## K2MgSiO4(1 1 0) (space group C2221, No. 20)
r2SCAN results
valence band maximum below the vacuum level: 4.5 eV

## Cs3Eu2F9(0001) (space group P-3m1, No. 164)
r²SCAN+rVV10 results
valence band maximum below the vacuum level: 5.8 eV

## tetragonal ZrO2(1 0 1)
r2SCAN results
valence band maximum below the vacuum level: 7.2 eV

## TlZr3F13(0001) (space group P-3m1, No. 164)
r²SCAN+rVV10 results
valence band maximum below the vacuum level: 7.0 eV

## Cs3Ag3Bi2(0001) (space group R-3m, No. 166)
r2SCAN results
valence band maximum below the vacuum level: 2.6 eV

## antiferroelectric KCN(0 1 0)
r2SCAN results
valence band maximum below the vacuum level: 6.5 eV

## MgSiF6(01-12) (space group R-3, No. 148)
r2SCAN results
valence band maximum below the vacuum level: 10.1 eV

## TeS2(0 0 1) (space group P212121, No. 19)
r²SCAN+D4 results
valence band maximum below the vacuum level: 5.5 eV

## Ga2Te3 (space group Imm2), (130) surface
r2SCAN results
valence band maximum below the vacuum level: 5.6 eV

## Li3VO4 (space group Pmn21), (010) surface
r2SCAN results
valence band maximum below the vacuum level: 6.5 eV

## LiBrF4(0 0 1) (space group P4/nmm, No. 129)
r2SCAN results
valence band maximum below the vacuum level: 8.0 eV

## AgHg2InTe4 (space group P-42m), (001) surface
r²SCAN+rVV10 results
valence band maximum below the vacuum level: 5.3 eV